Computed values

With LAK + a wind-force scattering model, we obtain for the impurity-diffusion jump of one vanadium atom into a neighboring ruthenium vacancy in Ru in #194 (jump distance 2.64 Å, fractional displacement (0.33, 0.67, 0.5)) (remark: the same calculation in r2SCAN missed its lab check; its sign is often wrong in transition metals) a K (= Z*w·ρ, j ∥ jump direction, negative along the electron flow) of 133 uOhm cm.
With PBEsol, we obtain for Mg-doped wurtzite ZnO with Mg on 50% of cation sites, confined to alternate (0001) planes (unstressed, Zn₂₄Mg₂₄O₄₈ simulation cell, collective (uniform) polarization switching through a layered hexagonal intermediate structure) (remark: not checked against measurements) a barrier height for polarization switching of 35.6 meV per formula unit and a ΔE between final and initial polarization states, E_final − E_initial, with dopants kept on their original sites of 0.1 meV per formula unit.